{"compound": "a single Mo adatom on Mo(110) with Ir in a quarter of its top layer", "method": "transition-state theory on r2SCAN+rVV10", "remark": "not checked against measurements; the added element's arrangement is assumed; the prefactor is assumed, and may be tenfold off", "exchange rate per path with a surface atom at 25 °C [s⁻¹]": 2e-18, "exchange rate per path with a surface atom at 100 °C [s⁻¹]": 2.3e-12, "exchange rate per path with a surface atom at 250 °C [s⁻¹]": 2e-05, "exchange rate per path with a surface atom at 400 °C [s⁻¹]": 0.13}
{"compound": "isolated Cu adatom on Cu(111) with 0.25 ML of Ti substituted into the surface layer", "method": "transition-state theory on PBEsol with r2SCAN+rVV10's prefactor", "remark": "not checked against measurements; the added element's arrangement is assumed; the prefactor is assumed, and may be tenfold off", "exchange rate per path with a surface atom at 25 °C [s⁻¹]": 0.16, "exchange rate per path with a surface atom at 100 °C [s⁻¹]": 74, "exchange rate per path with a surface atom at 250 °C [s⁻¹]": 79000, "exchange rate per path with a surface atom at 400 °C [s⁻¹]": 3.8e+06}
{"compound": "Rh adatom on Ta(100)", "method": "transition-state theory on RPBE with r2SCAN+rVV10's prefactor", "remark": "the same calculation in r2SCAN+rVV10 missed its lab check on barriers; the prefactor is assumed, and may be tenfold off", "exchange rate per path with a surface atom at 25 °C [s⁻¹]": 1.2e-24, "exchange rate per path with a surface atom at 100 °C [s⁻¹]": 2.4e-17, "exchange rate per path with a surface atom at 250 °C [s⁻¹]": 5.1e-09, "exchange rate per path with a surface atom at 400 °C [s⁻¹]": 0.00021}
{"compound": "a single Cu adatom on Co(10-10)", "method": "transition-state theory on r2SCAN+rVV10 with RPBE's prefactor", "remark": "this method missed its lab check on barriers; the prefactor is assumed, and may be tenfold off", "exchange rate per path with a surface atom at 25 °C [s⁻¹]": 0.00012, "exchange rate per path with a surface atom at 100 °C [s⁻¹]": 0.25, "exchange rate per path with a surface atom at 250 °C [s⁻¹]": 1500, "exchange rate per path with a surface atom at 400 °C [s⁻¹]": 180000}
{"compound": "lone cobalt adatom on a pseudomorphic Au monolayer film on Ru(0001)", "method": "transition-state theory on RPBE with r2SCAN+rVV10's prefactor", "remark": "not checked against measurements; the added element's arrangement is assumed; the prefactor is assumed, and may be tenfold off", "exchange rate per path with a surface atom at 25 °C [s⁻¹]": 36000, "exchange rate per path with a surface atom at 100 °C [s⁻¹]": 1.3e+06, "exchange rate per path with a surface atom at 250 °C [s⁻¹]": 8.3e+07, "exchange rate per path with a surface atom at 400 °C [s⁻¹]": 8.1e+08}
{"compound": "Ni adatom on W(100)", "method": "transition-state theory on PBEsol with r2SCAN+rVV10's prefactor", "remark": "the same calculation in r2SCAN+rVV10 missed its lab check on barriers; the prefactor is assumed, and may be tenfold off", "exchange rate per path with a surface atom at 25 °C [s⁻¹]": 2.2e-13, "exchange rate per path with a surface atom at 100 °C [s⁻¹]": 2.6e-08, "exchange rate per path with a surface atom at 250 °C [s⁻¹]": 0.016, "exchange rate per path with a surface atom at 400 °C [s⁻¹]": 26}
{"compound": "isolated Al adatom on Al(111) with 0.25 ML of Zn substituted into the surface layer", "method": "transition-state theory on RPBE with r2SCAN+rVV10's prefactor", "remark": "not checked against measurements; a lower route may have been missed; the added element's arrangement is assumed; the prefactor is assumed, and may be tenfold off", "exchange rate per path with a surface atom at 25 °C [s⁻¹]": 9.5e+08, "exchange rate per path with a surface atom at 100 °C [s⁻¹]": 5e+09, "exchange rate per path with a surface atom at 250 °C [s⁻¹]": 3.3e+10, "exchange rate per path with a surface atom at 400 °C [s⁻¹]": 9.6e+10}
{"compound": "single Mo atom adsorbed on a pseudomorphic Cu bilayer on Rh(111)", "method": "transition-state theory on PBEsol", "remark": "not checked against measurements; the adatom is metastable, as it's lower once it enters or rearranges the surface; functionals disagree on its spin; the added element's arrangement is assumed; the prefactor is assumed, and may be tenfold off", "exchange rate per path with a surface atom at 25 °C [s⁻¹]": 9e+07, "exchange rate per path with a surface atom at 100 °C [s⁻¹]": 8.6e+08, "exchange rate per path with a surface atom at 250 °C [s⁻¹]": 1.1e+10, "exchange rate per path with a surface atom at 400 °C [s⁻¹]": 4.8e+10}